Computed values

## orthorhombic MgCd3S3Se [Fmm2, no. 42]
PBEsol results
formation energy per atom: -0.7 eV per atom

## tetragonal Bi2FeAlO6 [P4/mmm, no. 123]
MS0 results
remark: doubtful
formation energy per atom: -1.6 eV per atom